{"compound": "aminated m-HfO2(001) with 3.8 bridging NH2/nm² and 3.8 bridging OH/nm²", "system": "reaction N-H* + Ru(tmm)(CO)3 → N-Ru(CO)3(tmm·H)* (Ru(tmm)(CO)3 = tricarbonyl(trimethylenemethane)ruthenium), supercell area 1.06 nm², p_gas = 10 Pa", "method": "transition-state theory on r²SCAN+rVV10", "remark": "this method missed its lab check on sticking probabilities; a lower, reacted state exists; the product can fall back, so it assumes a further step that takes 1 s; the slab has a lower form; with estimated vibrations", "log10 of the net rate per site in s⁻¹ at 150 °C, ignoring competing reactions": -14.4, "log10 of the net rate per site in s⁻¹ at 250 °C, ignoring competing reactions": -14.1, "log10 of the net rate per site in s⁻¹ at 350 °C, ignoring competing reactions": -13.9, "log10 of the net rate per site in s⁻¹ at 450 °C, ignoring competing reactions": -13.7}